Simulation summary

Task: estimate the r2SCAN+rVV10 result for the reaction AsH3(g) → AsH2* + H* (dissociative adsorption) at two neighbouring rebonded atoms at a step's foot (bare Ge and bare Ge) on 2×1-reconstructed Si(001) with rebonded SB steps, otherwise H-terminated (slab model with a 4.73 nm² lateral cell).
Answer: length of the new As-Ge bond in the product 2.45 Å and length of the new H-Ge bond in the product 1.54 Å